Calculated properties

transition-state theory on HSE06-D3(BJ)//r²SCAN+rVV10 predicts that the reaction GeH2(g) + H* → GeH3* (insertion in a surface bond) at a surface Ge atom next to Si on H-covered Si(001)-2×1 (2.36 nm² cell) (remark: not checked against measurements) has a lg(k/s⁻¹), adsorbed state → TS, at 400 °C of 11.9.
transition-state theory on r²SCAN+rVV10 gives the etch step (*O)2Si(OH)2 + H2O(g) + NH3(g) → (*O)Si(OH)3 + *OH + NH3(g) (H2O breaking the Si-O back bond, with NH3 as the proton's relay; once the site has reacted with 1 H2O) on amorphous SiO₂ surface with a coverage of 4.1 OH/nm² (initial d(Si-O) = 1.61, 1.63, 1.63, 1.63 Å at the reacting Si, 1.63 Å bond broken, cell area 1.45 nm²) (remark: this method missed its lab check on barriers; a higher saddle may lie on the way; one patch of a glass that a learned potential made; one site of one small amorphous model; the products lie above the transition state; the surface is metastable, as it has a lower form) a log₁₀[k(25 °C)/s⁻¹] for reaction from the adsorbed complex of -6.0, a log₁₀[k(250 °C)/s⁻¹] for reaction from the adsorbed complex of 1.8 and a log₁₀[k(600 °C)/s⁻¹] for reaction from the adsorbed complex of 5.9.
transition-state theory on HSE06-D3(BJ)//r²SCAN+rVV10 with a ωB97M-V cluster correction gives the reaction SiCl4(g) + H* → SiCl3* + HCl(g) (exchange with a surface group; the two bonds swap partners) at a surface Si atom on H-passivated Si(111) (simulation cell of area 1.15 nm²) (remark: not checked against measurements) a log10(kf/s⁻¹) at 800 °C starting from the adsorbed pre-reaction complex of -0.5 and a log10(kf/s⁻¹) at 1000 °C starting from the adsorbed pre-reaction complex of 1.6.